Calculated properties

TiSn2O6 (P42/mnm), gap: HSE06, wavelength: 589, thickness: 500 by an independent-particle absorption spectrum (r2SCAN, shifted to HSE06's gap) => theoretical absorption onset offset E_onset − E_g 0.89 eV, n(589 nm) 2.13, refractive-index anisotropy at 589 nm 0.123
monoclinic lithium zirconate, gap: HSE06, wavelength: 589, thickness: 500 by an independent-particle absorption spectrum (r2SCAN, shifted to HSE06's gap) => theoretical absorption onset offset E_onset − E_g 0.50 eV, n(589 nm) 1.95, refractive-index anisotropy at 589 nm 0.069
Ca(SeCN)2 (C2/c), gap: HSE06, wavelength: 589, thickness: 500 by an independent-particle absorption spectrum (r2SCAN, shifted to HSE06's gap) => theoretical absorption onset offset E_onset − E_g 0.26 eV, n(589 nm) 2.10, refractive-index anisotropy at 589 nm 0.583
BiAlTe (Pnma), gap: HSE06, wavelength: 589, thickness: 500 by an independent-particle absorption spectrum (r2SCAN+rVV10, shifted to HSE06's gap) => theoretical absorption onset offset E_onset − E_g 0.13 eV, n(589 nm) 4.26, refractive-index anisotropy at 589 nm 0.656